First-principles data

When the W-Re-Mo compound W6ReMo (P2/m, no. 10) ((1+1) SL) is calculated with PW91, the formation enthalpy is 0.02 eV per atom. When Cs2Cd2Br3Cl3 (R-3m, no. 166) ((2+2) SL) is calculated with DFT-PBEsol, the formation enthalpy is -1.44 eV per atom. When CuAu-ordered Ga2SbAs ((1+1) SL) is calculated with PET-MAD-S 1.6 (machine-learned potential), the volume per atom is 25.8 Å^3/atom. When MnFeC2O6 (R-3, no. 148) ((1+1) SL) is calculated with CHGNet 0.3.0 (machine-learned potential) (remark: not the ground state), the volume per atom is 10.5 Å^3/atom.